First-principles data

We ran DFT (PBE) on La₃Sn (I4/mmm, #139) and found that its magnetic moment is 0.0 μB/atom. When RbMg(CO₃)F (P6̄2m, #189) is calculated with r2SCAN meta-GGA, the magnetic moment is 0.0 μB/atom. We ran r2SCAN+rVV10 on RaAcI₅ (P2₁/m, #11) and found that its magnetic moment is 0.0 μB/atom. We ran DFT (PBE) on AgAuCd₂ (Fm3̄m, #225) and found that its magnetic moment is 0.0 μB/atom. When TiTcGe (P6̄2m, #189) is calculated with BEEF-vdW, the magnetic moment is 0.0 μB/atom. When Ca₂RuH₆ (Fm3̄m, #225) is calculated with r2SCAN meta-GGA, the magnetic moment is 0.0 μB/atom. We ran r2SCAN meta-GGA on Na3SiHS3 (R3m) and found that its magnetic moment is 0.0 μB/atom. We ran r2SCAN meta-GGA on thiospinel CuPt₂S₄ and found that its magnetic moment is 0.0 μB/atom.